First-principles data

## trigonal TaNb6MoC4 (space group P3m1), neutral N interstitial defect (N_i), 48-atom simulation cell, with respect to the elemental phases
SG4 results
remark: doubtful: it includes the strain energy of another functional's geometry
defect formation energy: -2.63 eV

## Nb2AlC MAX phase (space group P63/mmc), Mn substituting for Al, 1 in 8
PBEsol results
substitution energy E_sub: 1.80 eV

## tetragonal Ta3Mo4Cr (space group P4/mmm), (110) surface plane, 8.9 Å slab
r2SCAN results
⟨dNN⟩: 2.633 angstrom
slab thickness d between the centres of the outermost atoms: 6.795 angstrom
shortest interatomic distance d_min: 2.416 angstrom

## tetragonal NaAlSe2 (space group I4/mcm), (100) surface plane, 11.3 Å slab
PBEsol results
specific surface energy: 0.20 J m⁻²